{"compound": "3C-SiC", "method": "MEAM (force field)", "ΔE (vs. R3m phase) [meV per atom]": -4.59}